Task: estimate the HSE06@PBE result for W3MoO12 (Pmm2) (+2.4% uniaxial strain along [010]).
Answer: calculated bandgap energy 1.93 eV

Q: What does LDA give for a sheet of GeBiSbTe4?
A: The calculated bandgap energy is 0.24 eV.